Computed values

In2Cu2Ni2TiZr (space group P-4m2) was studied in MACE-MPA-0 (machine-learned potential) (remark: without LO-TO splitting), where its highest zone-center phonon equals 215 cm-1.

Within r2SCAN, Ir2Ru (space group Immm) (remark: without LO-TO splitting) is found to have a highest zone-center phonon of 168 cm-1.

AlAu2BSe4 (space group I-4) was studied in r²SCAN+D4 (remark: without LO-TO splitting), where its highest zone-center phonon equals 531 cm-1.

La2SSeH2 (space group P-3m1) was studied in MACE-MPA-0+D3(BJ) (machine-learned potential) (remark: without LO-TO splitting), where its highest zone-center phonon equals 988 cm-1.